amorphous HfO2 with 6.7 OH per nm², reaction HfCl4 → HfCl3* + Cl* at a full inhibitor layer of pinacolborane (bound by HBpin + H* → BC6H12O2* + H2; 3.3 per nm²), less one molecule per cell,, 1.19 nm² cell, gas at 10 Pa
functional: transition-state theory on ωB97M-V//r2SCAN+rVV10
remark: not checked against measurements; from a constrained structure, not a true saddle; one patch of a glass that a learned potential made; the product can fall back, so it assumes a further step that takes 1 s; the top may be a constrained point on the way into the layer; with estimated vibrations
log10 of the net rate per site in s⁻¹, ignoring competing reactions (150 °C): 4.1
log10 of the net rate per site in s⁻¹, ignoring competing reactions (250 °C): 1.4
log10 of the net rate per site in s⁻¹, ignoring competing reactions (350 °C): -0.9